DFT results

LiGa2BrCl6 (Cc)
functional: TASK
calculated band-gap energy: 5.83 eV

NaAg3O2 (Ibam)
functional: HSE06
calculated band-gap energy: 1.79 eV